Calculated properties

r2SCAN with HSE06 band edges gives interstitial oxygen in HT-clinoenstatite MgO3Si a zero phonon line (electron capture at charge -1) of 3.47 eV, a relaxation energy (electron capture at charge -1) of 2.02 eV, a mean phonon energy (electron capture at charge -1) of 85 meV, a lower bound on the Huang Rhys factor (electron capture at charge -1) of 23.6, a classical barrier to nonradiative capture (electron capture at charge -1) of 0.26 eV and an emission peak if radiative (electron capture at charge -1) of 1.46 eV.
r2SCAN+rVV10 gives the (01-12) facet of gray As (terminated by As over As) an outer atoms move out from slab middle (As) of -0.30 Å.
r2SCAN with HSE06 band edges gives V on Zn's site in clinopyroxene CaZnGe2O6 (space group C2/c) (remark: further charges may be stable) an emission width at 300 K (electron capture at charge +2) of 0.66 eV.
hybrid DFT (HSE06) gives In on Zn's site next to a vacancy of Zn in wurtzite ZnO (space group P63mc) a net spin moment (charge +1) of 2 μB, a net spin moment (charge 0) of 1 μB and a net spin moment (charge -1) of 0 μB.
r2SCAN+rVV10 predicts that a self-localized electron in ordered GeSe0.25S0.75 (space group P-1, #2) (remark: no self-trapped carrier was found) has a trapping energy of 0.00 eV.
DFT (r2SCAN) gives a dilute substitutional titanium impurity at the ruthenium site in rutile-type O2Ru a heat of solution at saturation of 0.55 eV and a change of volume of 0.3 Å³ per solute atom.
r2SCAN+rVV10 with HSE06 band edges gives a substitutional fluorine impurity at the selenium site in β-InSe (remark: further charges may be stable) an emission width at 300 K (hole capture at charge -1) of 0.33 eV.
r2SCAN with HSE06 band edges gives Zr on La's site in La3AgSiS7 (space group P63) (remark: further charges may be stable) a unpaired electrons (charge +1) of 0.00 and a unpaired electrons (charge 0) of 1.
r2SCAN+U gives the (112) facet of La5MnO16Os3 (space group P-1, #2) (terminated by a half-occupied layer of O over O) a surface energy of 1.19 J/m².
DFT (r2SCAN) predicts that As on Si's site next to Ga on Si's site in 4H-SiC (space group P63mc) has a binding energy (positive if they attract) (As_Si(+1) + Ga_Si(-1) → As_Si–Ga_Si(0)) of 0.46 eV.
DFT (r2SCAN) gives Sb migration by the interstitial mechanism in BN (zinc-blende, charge -1) (remark: this method missed its lab check) a migration barrier (in all three dimensions) of 5.57 eV.
r2SCAN with HSE06 band edges predicts that Ga3LaO7Sr (space group Cmm2, #35) has a p type limit above valence band of 2.05 eV and a n type limit below conduction band of 0.88 eV.
r2SCAN with HSE06 band edges predicts that a substitutional magnesium impurity at the lithium site in KLi4NbO5 (space group P-1, #2) (Wyckoff 2i, at 0.16 -0.0 0.38 in direct coordinates) has a zero phonon line (hole capture at charge 0) of 4.66 eV, a relaxation energy (hole capture at charge 0) of 0.68 eV, a mean phonon energy (hole capture at charge 0) of 82 meV, a lower bound on the Huang Rhys factor (hole capture at charge 0) of 8.3, a classical barrier to nonradiative capture (hole capture at charge 0) of 5.77 eV and an emission peak if radiative (hole capture at charge 0) of 3.98 eV.
DFT (r2SCAN) predicts that a dilute Pd impurity in Sn3Sr (space group R-3m, #166) (remark: it replaces Sn) has a heat of solution at saturation of 0.70 eV and a change of volume of -3.4 Å³ per solute atom.
r2SCAN+rVV10 with HSE06 band edges gives a substitutional vanadium impurity at the magnesium site in ordered Mg0.5Zn0.5Te (space group I-42d, #122) a unpaired electrons (charge +1) of 2, a unpaired electrons (charge 0) of 3 and a unpaired electrons (charge -1) of 4.
r2SCAN with HSE06 band edges predicts that In on Cd's site in Cd2Si2AsP3 (space group C2) (in the growth that favours it most) has a formation energy with Fermi level in mid gap of 0.32 eV.